DFT results

1. reaction Al(CH3CH(CH2)CH3)(N(CH3)2)* → Al(CH3CH(CH2)CH3)* + N(CH3)2* on Al-terminated Al3Ti(110): rev-vdW-DF2 transition-state Al–N bond length for the bond being broken 3.15 Å, imaginary frequency of the transition state (magnitude, rigid slab) 117 cm^-1, transition-state net Bader charge of the adsorbate -0.84 e, ZPE difference between transition state and initial state -0.03 eV
2. Al2O3/SiO2 on Si(001), Si atom (bonded to 3 Si at 2.37 to 2.38 Å; 0.0 Å from the defect's centre; 0.3 Å into the Si from the Si/SiO2 interface at the channel's lower face) at a Si dangling bond (backed by three Si) (charge -1; 0.3 Å into the Si from the Si/SiO2 interface at the channel's lower face) in a stack: HSE06 (remark: one small model of the interface) IAO atomic charge of silicon in the electronic ground state -0.32 e
3. the reaction AlH2* + CoCl2* → AlH2Cl* + CoCl* on Al/Co-terminated CoAl(110): harmonic transition-state theory on rev-vdW-DF2 (remark: this method missed its lab check on barriers; the program warned about an electronic state; the saddle is only one stage's, and another may be higher; DFT didn't follow the whole path) 300 °C reverse rate constant per site at unit coverages, log10(k/s⁻¹) 2.2
4. amorphous Ga2O3, Ga atom (bonded to 4 O; 2.64 Å from the defect) at interstitial H (charge -1; as a hydroxyl; nearest metals Ga at 2.5 Å, Ga at 2.6 Å, Ga at 2.6 Å, Ga at 2.7 Å and Ga at 3.0 Å): HSE06 on r2SCAN geometries (remark: such values missed their lab check; a learned potential made the glass; metals trap two of the electrons, and in HSE06 such forms are almost never as stable as charge +1) ⁷¹Ga C_Q -15.4 MHz
5. the gas-phase ion-pair formation e⁻ + NbO(OH) → Nb(OH)⁺ + O⁻ + e⁻: r2SCAN-D4//ωB97X-D3(BJ) (remark: not checked against measurements) Eth (thermochemical, 0 K) 12.68 eV
6. MoOF* dissociation to MoF* + O* at the (321) surface of molybdenum: harmonic transition-state theory on optB88-vdW//rev-vdW-DF2 (remark: the same calculation in rev-vdW-DF2 missed its lab check on barriers) log₁₀ of the forward rate constant kf (s⁻¹) at 200 °C 7.6, log₁₀ of the forward rate constant kf (s⁻¹) at 300 °C 8.7, log₁₀ of the forward rate constant kf (s⁻¹) at 400 °C 9.4, 300 °C reverse rate constant per site at unit coverages, log10(k/s⁻¹) 7.1
7. fluorinated monoclinic ZrO2(-111), with 18.0 F per nm², surface F atom (bonded to 3 Zr; 1.5 Å below the surface's top heavy atom; one of 3 alike): PBEsol ΔSCF on r2SCAN+rVV10 geometries (remark: its lab check passed, but had no case like this; the surface is metastable, as it has a lower form) F 1s XPS binding energy on the vacuum scale with single-line experimental calibration 693.28 eV
8. interstitial H in amorphous In-Ga-Zn oxide (In:Ga:Zn = 1:2:1), 171-atom sample no. 6: HISS (remark: a learned potential made the glass; the activation energy is too high, to judge by measurements) long-range Em from the lowest-energy site in the +1 charge state 1.46 eV
9. electron-impact ion-pair formation from gas-phase RhI4 giving rearranged RhI3⁺ and I⁻: r2SCAN-D4//ωB97X-D3(BJ) (remark: not checked against measurements; a ground state's spin is unsure) Eth (thermochemical, 0 K) 7.64 eV
10. Si(100)-(2×1):H with one H on each dimer atom, etch step (*Si)2(*SiH)Si(OH) + OH(g) → Si-O-Si, with the radical bridging the two atoms whose bond has parted (OH• breaking the Si-Si dimer bond), 1.18 nm² surface cell: HSE06-D3(BJ)//r2SCAN+rVV10 (remark: not checked against measurements; its electronic state is in doubt) reaction energy from the separated reactants to the product -2.70 eV
11. amorphous Si3N4 film surface with NH2 and NH site densities of 4.3 and 4.3 nm⁻², respectively, reaction Ru(tmm)(CO)3 → Ru(tmm)(CO)2* + CO (Ru(tmm)(CO)3 = tricarbonyl(trimethylenemethane)ruthenium), 1.16 nm² supercell: HSE06-D3(BJ)//r2SCAN+rVV10 (remark: r2SCAN+rVV10 missed its lab check on barriers; its edge-sharing tetrahedra may be unusually reactive; one patch of a glass that a learned potential made; the slab has a lower form) transition-state energy relative to the adsorbed state 1.60 eV, ETS relative to the separated reactants 0.84 eV
12. gaseous MoMeCl3, name: trichloro(methyl)molybdenum: binary-encounter-Bethe (BEB) theory on Hartree-Fock orbitals with an ωB97M-V threshold (remark: not checked against measurements; Hartree-Fock's electronic state may differ from DFT's) electron-impact total ionization cross section (TICS) at 10 eV 0.191 Å², electron-impact total ionization cross section (TICS) at 12 eV 0.495 Å², electron-impact total ionization cross section (TICS) at 15 eV 1.83 Å², electron-impact total ionization cross section (TICS) at 20 eV 5.78 Å², electron-impact total ionization cross section (TICS) at 30 eV 11.0 Å², electron-impact total ionization cross section (TICS) at 50 eV 15.3 Å²
13. rearranged fluorinated wurtzite-type ZnO(10-10) with surface F, after 2-for-1 replacement of oxygen by fluorine (1.5 O replaced per nm²), 1.34 nm² surface cell: r2SCAN+rVV10 (remark: a rebuilt layer, which a real surface needn't reach) number of broken back bonds per cell 6
14. amorphous InGaZnO4 of low density (4.75 g/cm³), Zn atom (bonded to 4 O; 3.73 Å from the defect) at an O vacancy holding one H (charge +1; as H on metal; the missing O was bonded to 2 In and 1 Zn; nearest metals In at 2.1 Å, Zn at 2.5 Å, In at 2.6 Å, Zn at 2.9 Å and Zn at 3.7 Å): r2SCAN (remark: such values missed their lab check; a learned potential made the glass; the sign means little, as η is near 1) nuclear quadrupole coupling constant C_Q of ⁶⁷Zn -15.8 MHz, quadrupolar asymmetry 0.94
15. clean TiN(100), inhibitor layer of aniline (bound by aniline → C6H6N* + ½ H2), 1.78 nm² supercell: RPBE//r2SCAN+rVV10 (remark: r2SCAN+rVV10 missed its lab check on layers' densities and losses; its electronic state is in doubt) ΔE_rxn per added molecule, 3.4 → 3.9 nm⁻² 0.46 eV, ΔE_rxn per added molecule, 3.9 → 4.5 nm⁻² 0.05 eV, ΔE_rxn per added molecule, 4.5 → 5 nm⁻² 2.90 eV
16. perovskite BaTiO3 with 1 Ba replaced by Mg in a supercell of 8 formula units, unstressed P4mm structure: r2SCAN+rVV10 (remark: not checked against measurements) maximum oxygen offset with respect to its site in the ideal structure 0.11 Å
17. Si on C's site near the interface of SiO2 on 4H-SiC(11-20), 0.3 Å into the 4H-SiC from interface 2, at a site bonded to 1 O + 3 Si: TASK (remark: one site in one model; includes a wider rearrangement of the stack; its depth differs with its charge; the same calculation in HSE06 missed its lab check) (+2/+1) charge transition level above the VBM of 4H-SiC 0.54 eV
18. boron at the coincidence-lattice interface of iridium (111) with the titanium-terminated (111) face of TiN, one solute atom per 1.02 nm², with TiN strained 0.8% and 0.8% to fit a 16:13 surface-cell match at 13.9° rotation: RPBE (remark: not checked against measurements; an idealized interface, with no sites tried inside the TiN) segregation energy at the most stable site, relative to an interstitial site in bulk Ir (negative = favorable segregation) -0.76 eV
19. amorphous Al2O3 film on amorphous In3GaZn2O8, O atom (bonded to 1 H at 0.98 Å, 1 Zn at 1.97 Å and 1 In at 2.14 Å; bonded to the added H; 1.7 Å into the amorphous In3GaZn2O8 from the interface) at an O vacancy with added 2 H (charge +2; 2.0 Å into the amorphous In3GaZn2O8 from the interface) in a stack: HSE06 (remark: one small model of the interface; includes a wider rearrangement of the stack; the passivant doesn't stay bonded at the defect) IAO atomic charge of oxygen in the electronic ground state -0.90 e
20. gaseous HfF4(PH3), name: tetrafluoro(phosphine)hafnium: ωB97M-V without VV10//ωB97X-D3(BJ) total dipole moment 4.58 D
21. Si0.5Ge0.5(100)-(2×1), with one H on each dimer atom, O atom (in C7H7O; bonded to C, and to Si of the surface) of reacted benzaldehyde (turned into C7H7O (with H from the slab, on Si)), coverage 0.82 per nm²: r2SCAN on r2SCAN+rVV10 geometries (remark: one random arrangement of the alloy; other products may be lower) Q_Bader of O (ground state) -1.40 e, Bader charge on core-ionised O, counting the hole's positive charge -0.82 e, gain in QTAIM electron population of the adsorbate due to the core hole (exaggerates the charge transfer) 0.21
22. amorphous TiO2 film surface with an areal OH density of 4.1/nm², tetrakis(dimethylamido)hafnium adsorbed on a full inhibitor layer of butanethiol (bound by BuSH + OH* → C4H9S* + H2O; 2.7 per nm²), less one molecule per cell,, cell footprint 1.46 nm², gas pressure set to 10 Pa: transition-state theory on rev-vdW-DF2//r2SCAN+rVV10 (remark: not checked against measurements; one patch of a glass that a learned potential made; with estimated vibrations) base-10 logarithm of the equilibrium fractional coverage of the intact adsorbate at 250 °C, without reactions -3.7
23. AlN (P63mc), O on N's site at the threading mixed (a+c) dislocation, Burgers vector 1/3⟨11-23⟩, line along [0001], glide plane (1-100), lowest core structure found, one defect per 10.0 Å of line: HSE06 on r2SCAN geometries (remark: the same calculation in r2SCAN missed its lab check in Si; may not be converged with the cell's size) binding energy to the dislocation (positive = attractive) at a Fermi level 1.35 eV above the VBM 1.66 eV, binding energy to the dislocation (positive = attractive) at a Fermi level 4.15 eV above the VBM 2.67 eV
24. SiF3* dissociation to SiF2* + F* over the Ru/Si-terminated CsCl-type RuSi(110) slab: harmonic transition-state theory on r2SCAN+rVV10//rev-vdW-DF2 (remark: the same calculation in rev-vdW-DF2 missed its lab check on barriers) log₁₀ of the forward rate constant kf (s⁻¹) at 200 °C 1.5, log₁₀ of the forward rate constant kf (s⁻¹) at 300 °C 3.5, log₁₀ of the forward rate constant kf (s⁻¹) at 400 °C 4.9, 300 °C reverse rate constant per site at unit coverages, log10(k/s⁻¹) 10.1
25. third transition state of H3PO4-aided water attack on the silicon nitride model cluster Si(OH)3-NHSiH3 in aqueous solution (Si–N cleavage pathway), 3 further explicit waters, etchant at 1 mol/L, associative path; at this point: Si-N breaks: B3LYP-D4/C-PCM Si–N_LG distance (LG: leaving group) 2.608 Å, imaginary frequency magnitude 73 cm^-1
26. single W atom on suspended graphene with a one-ring pore (six C atoms removed) and O substituted at its 6 rim sites, adsorbed state, relaxed: r2SCAN+rVV10 electrons lost by W according to Bader charge analysis 0.59 e, Hirshfeld-partitioned spin magnetization on W 3.86 μB, M_tot 4 μB, distance of closest approach between W and C atoms 2.11 Å
27. amorphous In-Zn oxide (In:Zn = 5:1), O atom (bonded to 4 In; 3.27 Å from the defect) at interstitial H (charge -1; as a hydroxyl; nearest metals In at 2.7 Å, In at 2.8 Å, In at 2.8 Å, In at 2.8 Å and In at 2.9 Å): LAK on r2SCAN geometries (remark: such values missed their lab check; a learned potential made the glass; metals trap two of the electrons, and in HSE06 such forms are almost never as stable as charge +1; includes a lasting rearrangement of the glass) ¹⁷O quadrupolar coupling constant C_Q 1.90 MHz
28. single Li impurity in porous organosilicate glass (SiCOH) with methyl groups numbering two-thirds of the Si atoms, electron chemical potential at midgap: HSE06 on r2SCAN geometries (remark: not checked against measurements; the glass is a bond-switching model) energetically favored charge state 1 e
29. hydroxylated (101) face of α-cristobalite (SiO2) bearing 4.9 Q³ silanols per nm², etch step (*O)3Si(CH3) + H2O(g) → (*O)3Si(OH) + CH4(g) (H2O replacing CH3), 1.63 nm² surface cell: r2SCAN+rVV10 (remark: not checked against measurements) adsorption energy ΔE_ads of the unreacted species (more negative = more strongly bound) -0.72 eV, ΣE(isolated products) − ΣE(isolated reactants) -1.19 eV, energy of the adsorbed products relative to the separated reactants -1.36 eV, energy required to desorb the volatile reaction product 0.17 eV
30. gas-phase reaction Al(CH3CH(CH2)CH3)2I → Al(CH3CH(CH2)CH3)(CH3)I + CH3CHCH2: rev-vdW-DF2//PBE0-D3(BJ) (remark: the same calculation in ωB97M-V missed its lab check on main-group barriers) Eyring activation enthalpy at 298 K (single step) 129.6 kJ mol⁻¹
31. an O vacancy with added F near the interface of amorphous HfO2 on amorphous InGaZn4O7, 6.7 Å into the amorphous InGaZn4O7 from interface 1: r2SCAN (remark: one site in one model; a lower structure may be missing; not checked against measurements) defect passivation energy, F2 molecule reference, mid-gap Fermi level of amorphous InGaZn4O7 (negative = energy released) -2.87 eV, E_reaction (passivation by HF, −1/2 H2) at EF = E_midgap of a-InGaZn4O7, negative for exothermic -0.05 eV
32. HfO2/SiO2/Si(001), Si atom (bonded to 4 Si at 2.36 to 2.38 Å; 5.4 Å from the defect's centre; 1.7 Å into the Si from the Si/SiO2 interface at the channel's upper face) at interstitial H (charge -1; 0.9 Å into the amorphous SiO2 from the Si/SiO2 interface at the channel's upper face) in a stack: PBEsol ΔSCF on HSE06 geometries (remark: atoms' shifts narrowly missed their lab check; one small model of the interface; the frozen core made Si's shifts 12% too large in test molecules) Si 2p binding energy minus its mean over interior atoms of the silicon without the defect -0.34 eV, initial-state component of the Si 2p binding-energy shift, referenced to the average peak position inside the pristine silicon -0.46 eV, screening contribution to the Si 2p binding-energy shift with respect to the average inside the silicon without the defect 0.12 eV